Task: estimate the strained cells' levels (r²SCAN, without spin-orbit coupling) result for tetragonal Ba₃In₂O₆ in I4/mmm.
Answer: holes' deformation potential 2.2 eV

Task: estimate the strained cells' levels (r²SCAN, without spin-orbit coupling) result for tetragonal AgHg₂AlTe₄ in I-42m.
Answer: holes' deformation potential 2.4 eV

Q: What does strained cells' levels (r²SCAN, without spin-orbit coupling) give for rhombohedral Bi₂TeS₂ in R-3m?
A: The holes' deformation potential is 3.8 eV.

Q: What does strained cells' levels (r²SCAN, without spin-orbit coupling) give for half-Heusler ZrCoSb in F-43m?
A: The holes' deformation potential is 1.6 eV.

Q: What does strained cells' levels (r²SCAN, without spin-orbit coupling) give for AgMg2GaS4 in Pmn21 (temperature: 600, bands: hse06, carriers: holes, doping: 19)?
A: The holes' deformation potential is 1.7 eV.

Q: What does strained cells' levels (r²SCAN, without spin-orbit coupling) give for orthorhombic AgScSe₂ in P2₁2₁2₁?
A: The holes' deformation potential is 1.5 eV.

Task: estimate the strained cells' levels (r²SCAN, without spin-orbit coupling) result for rhombohedral WSe₂ in R3m.
Answer: holes' deformation potential 4.2 eV

Task: estimate the strained cells' levels (r²SCAN, without spin-orbit coupling) result for monoclinic MgZn₂Te₃ in Cc.
Answer: holes' deformation potential 2.0 eV

Task: estimate the strained cells' levels (r²SCAN, without spin-orbit coupling) result for orthorhombic LiInS₂ in Pna2₁.
Answer: holes' deformation potential 1.7 eV

Task: estimate the strained cells' levels (r²SCAN, without spin-orbit coupling) result for Ag2MgSiTe4 in I-4 (temperature: 900, bands: hse06, carriers: holes, doping: 19).
Answer: holes' deformation potential 1.5 eV

Task: estimate the strained cells' levels (r²SCAN, without spin-orbit coupling) result for CdI2-type SiS₂.
Answer: holes' deformation potential 4.1 eV

Q: What does strained cells' levels (r²SCAN, without spin-orbit coupling) give for orthorhombic AlSiCN in Pmn2₁ (temperature: 900, bands: hse06, carriers: holes, doping: 19)?
A: The holes' deformation potential is 5.2 eV.

Q: What does strained cells' levels (r²SCAN, without spin-orbit coupling) give for tetragonal Ga₂TeS₂ in I4₁md?
A: The holes' deformation potential is 0.7 eV.

Task: estimate the strained cells' levels (r²SCAN, without spin-orbit coupling) result for rocksaline MgMoN₂.
Answer: holes' deformation potential 2.8 eV

Task: estimate the strained cells' levels (r²SCAN, without spin-orbit coupling) result for tetragonal BaSe₂S in P-42₁m.
Answer: holes' deformation potential 2.1 eV

Q: What does strained cells' levels (r²SCAN, without spin-orbit coupling) give for tetragonal HgBeTe₂ in I-42d?
A: The holes' deformation potential is 1.9 eV.